conversion of one adsorbed H2O2 to 2 adsorbed OH species on the molybdenum (110) surface precovered by CH2CHCH2 at an areal density of 2.7 per nm², surface cell area 1.12 nm² by harmonic transition-state theory on RPBE//rev-vdW-DF2 (remark: no saddle, as the path falls straight to the products; may be too fast, as any rise to the separated fragments isn't counted; a reactant or product has no intact minimum) -> log10 of the site-normalized backward rate constant in s⁻¹ at unit coverages, 300 °C -26.9
reaction Rh(EtCp)(chd)* → Rh(cyclo[C(CHCH3)CHCHCHCH])(chd)* + H* on Rh(111), chd: 1,3-cyclohexadiene by harmonic transition-state theory on rev-vdW-DF2 (remark: this method missed its lab check on barriers; an adsorbate's ring lies on the surface, and has nearly left its metal) -> log10 of the site-normalized backward rate constant in s⁻¹ at unit coverages, 300 °C -7.4
SiHCl3* → SiHCl2* + Cl* on tetragonal MoSi2(112), Si-terminated, 2.4 (CH3)3CN nm⁻² precoverage, surface cell area 1.65 nm² by harmonic transition-state theory on RPBE//rev-vdW-DF2 (remark: the layer rearranges into a higher form than its reference, and a lower one may exist; the barrier may be too low, as DFT didn't follow the whole path) -> log10 of the site-normalized backward rate constant in s⁻¹ at unit coverages, 300 °C -8.2
SiH3Cl* → SiH2Cl* + H* on CsCl-type RuSi(110), Ru/Si termination, 3.1 PF3 per nm² precoverage, surface cell area 0.97 nm² by harmonic transition-state theory on optB88-vdW//rev-vdW-DF2 (remark: the same calculation in rev-vdW-DF2 missed its lab check on clean surfaces' barriers) -> log10 of the site-normalized backward rate constant in s⁻¹ at unit coverages, 300 °C 9.3, common logarithm of the reaction probability per surface collision from the gas phase at 300 °C, layer blocking not included 0.0